DFT results

MoWTe4 (space group P-6m2), Fe on the Mo site (Fe_Mo), sublattice concentration 1/4 by vdW-DF-C09 => net spin moment of the cell 2 μB, largest spin moment on one atom 2.074 μB